First-principles data

r²SCAN+rVV10 predicts that a surface Pt atom (bonded to H and 9 Pt; level with the adsorbate-free surface's top heavy atom; one of 6 alike) beside reacted B2H6 (split into B2H3 (on Pt) and 3 × H (on Pt)) on bare (111)-oriented platinum surface (at a coverage of 0.94/nm²) (remark: other products may be lower) has an interatomic distance between bonded Pt and H atoms of 1.83 angstrom, a smallest bond length d(Pt–Pt) of 2.71 angstrom and a longest Pt–Pt bond length of 2.85 angstrom.